CaAl4 [No. 139]; DFT-r2SCAN; ΔH_f -0.22 eV/atom